DFT results

1. adsorbed RuO(CH2CHCHCH2) on Ru(10-15): optB88-vdW//rev-vdW-DF2 (remark: the same calculation in rev-vdW-DF2 missed its lab check; a bond is so stretched that an adsorbate may be little more than its pieces) formation energy referenced to solid Ru and gas-phase CH4, H2O and H2 1.86 eV
2. O-site Cl dopant in amorphous InGaZnO (In/Ga/Zn = 4/2/3), at an O site originally bonded to Ga at 1.89 Å, Ga at 1.92 Å, In at 2.29 Å, In at 2.30 Å, Fermi level at the conduction band minimum, against ½Cl2 and ½O2: DD-PBE0 (remark: a learned potential made the glass; not checked against measurements; one site in one model; includes a lasting rearrangement of the glass) ΔEf (charge -1) 4.18 eV
3. molecule of N2 occupying an interstice of a low-density amorphous InGaZnO4 network (mass density 5.24 g/cm³), at a site beside a void where it rests at charge 0 as an N2 molecule, with N bonded to no metal, and N bonded to In at 2.61 Å, Fermi level at the conduction band minimum, against N2 gas: DD-PBE0 (remark: a learned potential made the glass; not checked against measurements; without dispersion; one site in one model) ΔEf (charge 0) 0.18 eV
4. Mo(CH3C(CH2)(CH3)N)((CH3)3CN)(N(CH3)2)2 adsorbed on Mo(110): rev-vdW-DF2 (remark: this method missed its lab check; some starts fell apart, so it may be short-lived) formation energy referenced to solid Mo and gas-phase CH4, NH3 and H2 6.14 eV